monoclinic CuNaTe in No. 12 / r2SCAN+rVV10 / mass per unit volume 5.36 g/cm3 / E_coh 3.16 eV per atom
monoclinic AlPtNi in No. 12 / PBE / volume per atom 13 Å³ per atom
tetragonal Zr4GdC5 in No. 129 / r2SCAN / calculated electronic band gap 0.0 eV
monoclinic TiMgLi2O4 in No. 7 / r2SCAN / formation energy from the elements -2.8 eV per atom